First-principles data

single Cr atom adsorbed on Al(110) by r2SCAN+rVV10 (remark: this method missed its lab check on metal adatoms; one such structure, met by chance) -> adsorption energy from the free atom, once it has entered or rearranged the surface -3.581 eV